Calculated properties

A surface Ta atom (bonded to 5 N, and to F of the adsorbate; 0.5 Å below the adsorbate-free surface's top heavy atom; one of 3 alike) beside reacted hexafluorobutadiene (split into C4F2 (on N and Ta) and 4 × F (on Ta)) on bare cubic TaN(100), distorted (coverage 0.65 per nm²) was studied in r²SCAN on r²SCAN+rVV10 geometries (remark: the thin slab distorts; the surface is metastable, as it has a lower form; other products may be lower), where its Bader effective charge of tantalum in the ground state equals 2.18 e, its QTAIM charge of Ta in the presence of the core hole, including the hole's charge equals 1.69 e and its CLS_max − CLS_min for Ta 4f7/2 over like atoms (initial state) equals 0.18 eV.